We ran r2SCAN+D3(BJ) on neutral Zr on the Pt site (next to 3 Se and 3 Te) in ZrPt2Se4Te2 [P3m1] (supercell size: 36 atoms) and found that its mean outward shift of the defect site's first shell of neighbours is 0.167 Å and its largest shift of a host atom is 0.199 Å. We ran r2SCAN+D3(BJ) on the (100) Pt4Si surface [P4/nmm] (film thickness 3.9 Å) and found that its surface energy is 2.23 J/m². When Sc2PdCu [P4/mmm] is calculated with PET-OMAD-S (machine-learned potential), the elastic constant C44 is 52.42 GPa, the Poisson's ratio (Hill average) is 0.320, the longitudinal speed of sound in a polycrystal is 4.951 km/s, the transverse speed of sound in a polycrystal is 2.549 km/s and the elastic Debye temperature is 330.8 K. When the (010) Sr2UCu2S5 surface [C2/m] (film thickness 3.9 Å) is calculated with HSE06, the net moment is 0.20 μB per atom.